Calculated properties

compound  symmetry  case  theory  remark  result
C  Fd-3m  Fe on C's site, charge -1, spin 1/2, about C3v symmetry, nucleus: C with 4 C at 1.54 to 1.55 Å, 3.04 Å from the atom with the most spin, mean of 3 alike  DD-PBE0 on HSE06 geometries  -  carbon-13 contact hyperfine coupling 5.01 MHz; anisotropic ¹³C HFC A_aniso (A∥ = A_iso + 2A_aniso) 0.73 MHz; net spin within the atom's Voronoi cell 0.002 electrons
4H-SiC  -  rhodium incorporated on the silicon sublattice (RhSi), 4H polytype, charge -1, spin 1, on the hexagonal site of Si, about Cs symmetry, nucleus: C with 4 Si at 1.87 to 1.89 Å, 4.77 Å from the atom with the most spin, mean of 4 alike  r2SCAN on HSE06 geometries  the ground state is unsure; in a test radical the isotropic part was over 25% off the all-electron value  carbon-13 contact hyperfine coupling 8.17 MHz; anisotropic ¹³C HFC A_aniso (A∥ = A_iso + 2A_aniso) 0.92 MHz